First-principles data

LDA on r2SCAN+rVV10 geometries gives N(O) substitutional point defect at the 180° domain wall with (010) wall plane in FE orthorhombic Pca2_1 Hf0.5Zr0.5O2 (with the tetragonal pattern kept and the polar layers in register, cations ordered in planes that alternate along c, at -2% biaxial strain across the polar axis, charge -1, defect at (0.25, 0.75, 0.25) of the non-polar parent's cell, 3-fold O site, one defect per 53 Å² of wall) (remark: not checked against measurements; the periodic cell distorts the wall's potential step; a lower state, in which the wall leaves or distant rows reverse, isn't counted; uncorrected for its images' field, which can attract the wall) a binding energy to the wall (positive if they attract) of 0.424 eV.
r2SCAN+rVV10 gives Al_Hf–V_O complex at the 180° (010) domain wall in orthorhombic Pca2_1 HfO2 (Pbca-like DW, reversed tetragonal mode, in-register polar layers, q = +1, pair at nonpolar parent positions (0, 0, 0) and (0.25, -0.25, -0.25), O site (CN = 3), ADW = 53 Å² per pair) (remark: not checked against measurements; uncorrected for its images' field, which can attract the wall) a binding energy to the wall (positive if they attract) of -0.004 eV and a size of its energy difference between the two domains of 0.742 eV.
r2SCAN on r2SCAN+rVV10 geometries predicts that Al_Hf–V_O complex at the 180° (010) domain wall in orthorhombic Pca2_1 Hf0.5Zr0.5O2 (with the tetragonal pattern reversed and the polar layers in register, which is locally Pbca, cations ordered in planes that alternate along c, charge +1, defect at (0, 0, 0) and (0.25, -0.25, -0.25) of the non-polar parent's cell, 3-fold O site, one defect per 53 Å² of wall) (remark: not checked against measurements; uncorrected for its images' field, which can attract the wall) has a binding energy to the wall (positive if they attract) of -0.004 eV and a size of its energy difference between the two domains of 0.690 eV.
HSE06 on r2SCAN+rVV10 geometries predicts that a proton bound to N at the 180° domain wall on (21-30) in wurtzite AlN (an IDB* with a kink every 2½ cells, whose step moves those kinks, charge +1, one defect per 82 Å² of wall) (remark: not checked against measurements; the defect partly reverses its neighbours; uncorrected for its images' field, which can attract the wall) has a binding energy to the wall (positive if they attract) of 0.537 eV and a size of its energy difference between the two domains of 0.000 eV.
LDA on r2SCAN+rVV10 geometries gives V_O point defect at the 180° DW on (010) in o-Hf0.5Zr0.5O2 (Pca2_1) (cation layers stacked alternately along c, same tetragonal pattern and aligned polar layers across the wall, defect (q = 0) at nonpolar parent site (0.25, 0.75, 0.25), O site of coordination number 3, one defect for every 53 Å² of wall) (remark: not checked against measurements) a binding energy to the wall (positive if they attract) of 0.053 eV and a size of its energy difference between the two domains of 0.007 eV.
PBEsol on r2SCAN+rVV10 geometries gives the (Fe_Ti–V_O) defect associate at the 180° domain wall lying in the (100) plane of tetragonal PbTiO3 (with a and b clamped to SrTiO3, charge +1, defect at (0.5, 0.5, 0.5) and (0.5, 0.5, 0) of the non-polar parent's cell, one defect per 65 Å² of wall) (remark: not checked against measurements; the defect partly reverses its neighbours; uncorrected for its images' field, which can attract the wall) a binding energy to the wall (positive if they attract) of 0.161 eV and a size of its energy difference between the two domains of 0.099 eV.
LDA on r2SCAN+rVV10 geometries gives Ce dopant on the Al sublattice at the (11-20)-plane 180° domain wall in wurtzite AlN (armchair inversion domain boundary, charge state +1, one defect per 107 Å² of wall area) (remark: not checked against measurements; uncorrected for its images' field, which can attract the wall) a binding energy to the wall (positive if they attract) of 0.110 eV and a size of its energy difference between the two domains of 0.000 eV.
r2SCAN on r2SCAN+rVV10 geometries predicts that O-bound H⁺ at the 180° DW on (010) in o-ZrO2 (Pca2_1) (no sign change of the tetragonal X2⁻ mode, polar layers in register, net charge +1, defect at fractional position (0.25, 0.75, 0.25) of the nonpolar parent, O site with CN = 3, wall area 54 Å² per defect) (remark: not checked against measurements; the proton changes its anion as the wall passes; the wall slides freely from some places; a lower form on the path isn't counted; uncorrected for its images' field, which can attract the wall) has a binding energy to the wall (positive if they attract) of -0.009 eV.